| Compound | Case | Theory | Remark | Result |
|---|---|---|---|---|
| amorphous Hf2Si2O5N2 | reaction Si-O + NH3 → Si-NH2 + H-O of one molecule with one Si-O bond, at one 1.59 Å bond picked for a low transition state, with the attacked Si bonded to 3 O and 1 N, and the leaving O to 1 Si and 1 Hf at an angle of 132° to the bond, with the molecule beside it, before it reacts | r2SCAN+rVV10 | a learned potential made the glass; other bonds change too | Si(attacked)–O(leaving) distance 1.59 angstrom; Si–N distance (attacked atom to the molecule's N) 3.63 angstrom; r(N_mol···H_transferred) 1.03 angstrom; distance of the transferred hydrogen atom from the leaving oxygen atom 3.50 angstrom |
| amorphous SiOC (9 at.% C, no H, modeled as Si42C10O64) | reaction Si-O + CH3OH → Si-OCH3 + H-O of one molecule with one Si-O bond, single typical site, bond length 1.63 Å, target Si coordination: 4 O, leaving O coordination: 2 Si, bond angle at O: 134°, molecule alongside but not yet reacted | r2SCAN+rVV10 | the glass is a bond-switching model | Si(attacked)–O(leaving) distance 1.63 angstrom; Si–O distance (attacked atom to the molecule's O) 6.52 angstrom; r(O_mol···H_transferred) 0.97 angstrom; distance of the transferred hydrogen atom from the leaving oxygen atom 6.77 angstrom |
| amorphous SiO2 structure of typical density obtained via bond-switching moves | reaction Si-O + HCl → Si-Cl + H-O of one molecule with one Si-O bond, final state, r(Si–O) = 1.63 Å before reaction, one bond chosen for a low product energy, attacked SiO_4, leaving OSi_2, angle to the bond 130° | r2SCAN+rVV10 | the glass is a bond-switching model | Si(attacked)–O(leaving) distance 2.83 angstrom; Si–Cl distance (attacked atom to the molecule's Cl) 2.04 angstrom; r(Cl_mol···H_transferred) 2.88 angstrom; distance of the transferred hydrogen atom from the leaving oxygen atom 0.97 angstrom |